Simulation summary

With optB88-vdW, we obtain for rhombohedral Zr₅AsPTe₄ (space group R3m) (biaxially strained by +1% in the (0001) plane) a density of states within about 0.4 eV of the Fermi level of 0.352 states/eV per atom.
With PET-OMAD-S (machine-learned potential), we obtain for rhombohedral indium gallium arsenide (In₃GaAs₄) (space group R3m) (+3.6% [0001] uniaxial strain) a volume of 27 Å³ per atom.
Calculations on monoclinic scandium gallium aluminum nitride (Sc₂GaAlN₄) (space group Cm) (ε_biax = -4.5% in the (001) plane, all other strains zero) with CHGNet 0.3.0 (machine-learned potential) yield an energy relative to the unstrained cell of 58.28 meV/atom and a mean in-plane stress, positive in tension of -23.07 GPa.
Calculations on monoclinic In₂GeSiO₇ (space group Cm) with DFT-PBE yield a volume of 13 Å³ per atom.
Calculations on rhombohedral Ge₁₃Si (space group R3m) (biaxially strained by +3% in the (101̄0) plane) with SevenNet-l3i5 (machine-learned potential) yield an energy relative to the unstrained cell of 13.38 meV/atom and a mean in-plane stress, positive in tension of 2.912 GPa.
With DFT-PBE, we obtain for monoclinic vanadium chromium cobalt arsenide (VCr₇Co₄As₁₂) (space group Pm) a volume of 15 Å³ per atom.
Calculations on orthorhombic platinum gold germanide (PtAuGe₂) (space group Pnnm) with DFT-PBE (remark: doubtful: it includes the strain energy of another functional's geometry) yield a formation energy of -0.1 eV per atom.
Calculations on tetragonal bismuth aluminum oxide (BiAlO₃) (space group I4/mcm) (under an applied pressure of 16 GPa) with TASK yield a calculated smallest direct gap of 2.827 eV.
With DFT-PBE, we obtain for SnGeSi2O8 (space group P1) (+0.8% uniaxial strain along [001]) a lattice constant a of 5.348 Å, a lattice constant b of 5.565 Å, a lattice constant c of 7.385 Å, a density of 2.930 g/cm³, a mean distance to the nearest neighbour of 1.680 Å and a shortest distance from Sn to its first shell of neighbours of 1.935 Å.
Calculations on rhombohedral Sb₂MnFeO₆ (space group R3) (+1% [0001] uniaxial strain) with SevenNet-l3i5 (machine-learned potential) yield a volume of 13 Å³ per atom.
With DFT-PBEsol, we obtain for tetragonal scandium gallium aluminum nitride (ScGa₂AlN₄) (space group P4̄2m) a volume of 12 Å³ per atom.
Calculations on rutile zinc fluoride (space group P4₂/mnm) with SevenNet-l3i5 (machine-learned potential) yield a bulk modulus of 97 GPa. As measured, it has a bulk modulus of 105.2 GPa (adiabatic).